Computed values

Crystal, Symmetry, Method, Calculated band gap [eV], lab value
SbTeBr, #156, G0W0 with spin-orbit coupling, 1.2, -
Li4SeO5, #15, HSE06, 5.0, -
Cu3Ta, #225, r2SCAN, 0.0, -
lithium beryllium silicate (Li2BeSiO4), #7, HSE06, 8.1, -
spinel cobalt gallate, -, HSE06, 3.6, "optical gap 3.55 eV (spinel, single crystal, ellipsometry)"
PaLi3S4, #13, r2SCAN, 2.0, -
SrLaFeO4, I4mm, r2SCAN+U, 2.6, -
SnCsSbTe3, #11, QSGW, 1.5, -
SrH2Cl4, #70, HSE06, 7.0, -
germanium ditelluride (GeTe2), #164, HSE06, 0.0, "GeTe2 (phase not stated): optical gap 0.7 eV (film, crystallised by annealing at 200 C, 100 nm thick, Tauc plot)"
AlSiO3, #162, PBE0, 7.6, -
strontium nitride iodide (Sr2NI), #166, HSE06, 2.8, -
MoLi3O4, #2, r2SCAN, 1.0, -
cadmium tin phosphide chalcopyrite, -, r2SCAN+rVV10, 0.8, "band gap 1.17 eV (chalcopyrite, 298 K, direct)"
IrZr4, #114, r2SCAN, 0.0, -
LiCuS2, Cccm, r2SCAN, 0.3, -